First-principles data

Q: What does optB88-vdW//rev-vdW-DF2 give for the reaction CH3C(CH)NH2* → CH3C(CH)NH* + H* on Al/Ni-terminated NiAl(110) (remark: the same calculation in rev-vdW-DF2 missed its lab check)?
A: The activation barrier from the adsorbed reactant is 0.57 eV.

Task: estimate the scalar-relativistic LDA result for an isolated N⁰–Ba⁰ atom pair (lowest electronic state found, relative to the separate atoms) (remark: not checked against measurements).
Answer: interaction energy (0.2 Å apart) 7155.3 eV, interaction energy (0.25 Å apart) 4405.7 eV, interaction energy (0.3 Å apart) 2904.0 eV, interaction energy (0.35 Å apart) 2020.9 eV, interaction energy (0.4 Å apart) 1450.9 eV and interaction energy (0.45 Å apart) 1055.1 eV

Task: estimate the RPBE//rev-vdW-DF2 result for an adlayer of NH3 on Cu(111) (0.9 nm² cell).
Answer: mean adsorption energy per adsorbate (negative if bound) (1.1 per nm²) -0.22 eV, mean adsorption energy per adsorbate (negative if bound) (2.2 per nm²) -0.13 eV, mean adsorption energy per adsorbate (negative if bound) (3.3 per nm²) -0.06 eV, mean adsorption energy per adsorbate (negative if bound) (4.4 per nm²) -0.01 eV and mean adsorption energy per adsorbate (negative if bound) (6.7 per nm²) 0.19 eV

Task: estimate the HSE06 hybrid DFT result for an Ir-for-Hf substitution (Ir_{Hf}) in polar orthorhombic hafnium(IV) oxide (Pca2_1, No. 29).
Answer: distance from the Ir atom to its nearest neighbour, O (charge 0) 1.97 Å, displacement of the Ir atom from the lattice site (charge 0) 0.27 Å, distance from the Ir atom to its nearest neighbour, O (charge -1) 2.03 Å, displacement of the Ir atom from the lattice site (charge -1) 0.38 Å, distance from the Ir atom to its nearest neighbour, O (charge -3) 1.99 Å and displacement of the Ir atom from the lattice site (charge -3) 1.01 Å

Q: What does r2SCAN meta-GGA give for an O atom (bonded to 2 In and 1 Ga; 3.42 Å from the defect) at an O vacancy (charge 0; the missing O was bonded to 1 In, 1 Ga and 1 Zn; nearest metals Ga at 1.6 Å, In at 2.4 Å, Zn at 2.5 Å, Zn at 2.8 Å and In at 3.0 Å) in amorphous InGaZnO4 (cooled at 270 K/ps) (remark: not checked against measurements; a learned potential made the glass; it may ionize in a larger cell; with the core hole its sign may differ)?
A: The initial-state O 1s binding-energy shift (relative to its element's mean in the defect-free film) is -0.30 eV and the initial-state O 1s binding-energy shift (relative to the same atom without the defect) is 0.17 eV.

Task: estimate the optB88-vdW//rev-vdW-DF2 result for adsorbed HCO on Mo(110) with preadsorbed (CH3)3CN at 1.7 per nm² (1.75 nm² cell) (remark: the same calculation in rev-vdW-DF2 missed its lab check on clean surfaces).
Answer: formation energy (against CH4(g), H2O(g) and H2(g)) 0.08 eV

Task: estimate the RPBE on r²SCAN geometries result for Cu on Ta's site in TaC (Fm-3m) (rich limits set by the pure elements or spontaneous vacancies, ignoring other compounds) (remark: not checked against measurements).
Answer: solution energy (Ta-rich, Cu from bulk Cu) 3.02 eV and solution energy (C-rich, Cu from bulk Cu) 2.60 eV

Task: estimate the r²SCAN on r²SCAN+rVV10 geometries result for a free-standing (10-10) film of 6 cation layers cut from wurtzite (P63mc) GaN (2×1 cell, with 5 H2O taken up on each face per 33 Å² cell) (remark: not checked against measurements).
Answer: energy relative to the bulk wurtzite (P63mc) phase and free H2O at 0 K -261.7 meV per cation

Task: estimate the harmonic transition-state theory on rev-vdW-DF2 result for the reaction Ru(CH2CHCHCH2)(PhEt)* → Ru(cyclo[C(CH2CH2)CHCHCHCHCH])(CH2CHCHCH2)* + H* on Ru(10-15) (PhEt: ethylbenzene) (remark: this method missed its lab check on barriers; DFT didn't follow the whole path; further bonds break past the saddle).
Answer: log10 of the forward rate constant in s⁻¹ (200 °C) 5.9, log10 of the forward rate constant in s⁻¹ (300 °C) 6.9, log10 of the forward rate constant in s⁻¹ (400 °C) 7.6 and log10 of the reaction probability per collision from the gas (300 °C) 0.0

Q: What does ωB97M-V//r²SCAN+rVV10 give for the reaction O-H* + Ti(NMe2)4 → O-Ti(NMe2)3* + HNMe2 (Ti(NMe2)4 = tetrakis(dimethylamido)titanium) on amorphous Al2O3 with 7.2 OH per nm² (1.11 nm² cell) (remark: not checked against measurements; one patch of a glass that a learned potential made; other bonds change too; the gaseous product is hardly bound there; the slab has a lower form)?
A: The reaction energy (from the separated reactants to the adsorbed products) is -1.55 eV.

Task: estimate the RPBE result for 4-atom ruthenium cluster on the (0001) surface of titanium (lowest form found, unreacted with the surface) (remark: the same calculation in r2SCAN+rVV10 missed its lab check; the slab's magnetism may be an artefact).
Answer: binding energy per atom against isolated adatoms (positive if bound) -0.05 eV, energy to detach one atom as an isolated adatom -0.03 eV, energy per atom relative to the bulk metal -0.34 eV, binding energy per atom against free atoms (positive if bound) 6.32 eV and energy to split into adsorbed clusters of 2 and 2 atoms 0.05 eV

Task: estimate the HSE06 on r²SCAN geometries result for an H atom (neighbours Zn at 1.68 Å (which has 3 O); nearest O at 2.55 and 2.87 Å) with the most spin in its sphere at interstitial H (charge 0; as H on metal; nearest metals Zn at 1.7 Å, Zn at 2.8 Å, Ga at 3.2 Å, Ga at 3.3 Å and Ga at 3.4 Å) in amorphous Ga-Zn oxide (Ga:Zn = 2:1) (remark: a learned potential made the glass; this form is never the stable one in HSE06).
Answer: net s spin on the atom (in its PAW sphere) 0.276 electrons

Q: What does ωB97M-V//ωB97X-D3(BJ) give for the H⁻ + TiH2Cl⁺ (rearranged) ion-pair channel of gas-phase TiH3Cl under electron impact (remark: not checked against measurements; unsure, as CCSD(T) disagrees)?
A: The thermochemical threshold energy at 0 K is 8.85 eV.

Q: What does transition-state theory on rev-vdW-DF2//r²SCAN+rVV10 (no better than guessing on published processes) give for the initial uptake of methoxo(methyl)bis(methylcyclopentadienyl)hafnium after the inhibitor butylphosphonic acid (100 Pa; a full layer wherever it stays) on pristine Cu(111) compared to a-SiO2 with a surface OH density of 4.1 per nm² (precursor at 10 Pa) (remark: this method missed its lab check on sticking probabilities; first steps on ideal surfaces, not a film's selectivity; one patch of a glass that a learned potential made; the limits are for a further step that takes 1 s or no time; the reference surface relaxed to a lower form; the slab has a lower form; this approach missed its lab check on selectivity; uptake on Cu(111) is rough; uptake on SiO2 is rough)?
A: The lower limit of log10 of the uptake rate on Cu(111) over that on SiO2 (150 °C) is -27.6, the lower limit of log10 of the uptake rate on Cu(111) over that on SiO2 (250 °C) is -24.6, the lower limit of log10 of the uptake rate on Cu(111) over that on SiO2 (350 °C) is -22.5, the upper limit of log10 of the uptake rate on Cu(111) over that on SiO2 (150 °C) is -20.2, the upper limit of log10 of the uptake rate on Cu(111) over that on SiO2 (250 °C) is -16.0 and the upper limit of log10 of the uptake rate on Cu(111) over that on SiO2 (350 °C) is -13.2.

Q: What does r2SCAN meta-GGA give for an In atom (bonded to 5 O; 2.06 Å from the defect) at an O vacancy (charge 0; the missing O was bonded to 3 In and 1 Ga; nearest metals In at 2.1 Å, In at 2.1 Å, Ga at 2.2 Å, In at 2.4 Å and In at 2.6 Å) in amorphous In-Ga-Zn oxide (In:Ga:Zn = 3:1:1) (remark: not checked against measurements; a learned potential made the glass; it may ionize in a larger cell; with the core hole its sign may differ)?
A: The initial-state In 1s binding-energy shift (relative to its element's mean in the defect-free film) is 0.69 eV and the initial-state In 1s binding-energy shift (relative to the same atom without the defect) is 0.34 eV.

Task: estimate the detailed balance with unit sticking on optB88-vdW//rev-vdW-DF2 result for SiF3CH3 adsorbate on the silicon-terminated (111) face of TiSi2 in the C54 structure (remark: the same calculation in rev-vdW-DF2 missed its lab check on binding energies).
Answer: log10 of the desorption rate constant in s⁻¹ (200 °C) 12.2, log10 of the desorption rate constant in s⁻¹ (300 °C) 12.7 and log10 of the desorption rate constant in s⁻¹ (400 °C) 13.0